First-principles data

We ran DFT (PBEsol) on trigonal RaMgPH [P3m1, no. 156] (biaxial ε_∥ = +0.5%, (0001) plane) (remark: without LO-TO splitting) and found that its highest optical phonon frequency at Γ is 928 cm-1.
When Cd4SeTe3 [Pm] (-1% biaxial strain in the (001) plane) is calculated with PET-OMAD-S (machine-learned potential) (remark: without LO-TO splitting), the highest optical phonon frequency at Γ is 178 cm-1.
We ran r²SCAN+D3(BJ) on monoclinic SrBi2O4 [C2/m, no. 12] (uniaxial strain ε = -1% along [001]) (remark: without LO-TO splitting) and found that its highest optical phonon frequency at Γ is 679 cm-1.
When MgHgTe2 [C2/m] is calculated with SG4 (remark: without LO-TO splitting), the highest optical phonon frequency at Γ is 223 cm-1.
When rhombohedral BaPdHgGa [R3m, no. 160] is calculated with N12 (remark: without LO-TO splitting), the highest optical phonon frequency at Γ is 158 cm-1.
When hexagonal K4Na2PAs [P-6m2, no. 187] is calculated with HISS (remark: without LO-TO splitting), the highest optical phonon frequency at Γ is 177 cm-1.
We ran DFT (r2SCAN) on YFe2GeSi [I4mm] (-0.75% biaxial strain in the (001) plane) (remark: doubtful: it relaxed to a cell whose proportions differ from the given one's by over 8%; without LO-TO splitting) and found that its highest optical phonon frequency at Γ is 377 cm-1.
When orthorhombic bromine pentafluoride (BrF5) [Cmc21, no. 36] (at a pressure of 4.5 GPa) is calculated with rVV10 (remark: without LO-TO splitting), the highest optical phonon frequency at Γ is 637 cm-1.
We ran vdW-DF3-opt2 on hexagonal Mo3Rh2Pt [P-6m2, no. 187] (remark: without LO-TO splitting) and found that its highest optical phonon frequency at Γ is 210 cm-1.
We ran SevenNet-0 (machine-learned potential) on rhombohedral CdIn2SnO6 [R3, no. 146] (remark: without LO-TO splitting) and found that its highest optical phonon frequency at Γ is 562 cm-1.
When monoclinic K2CoF2Br2 [C2/m, no. 12] (biaxial ε_∥ = +2%, (001) plane) is calculated with CHGNet 0.3.0 (machine-learned potential) (remark: without LO-TO splitting), the highest optical phonon frequency at Γ is 363 cm-1.
When RbFeF6 [R-3m] (on the lattice of RbRuF6) is calculated with MACE-MPA-0 (machine-learned potential) (remark: without LO-TO splitting), the highest optical phonon frequency at Γ is 509 cm-1.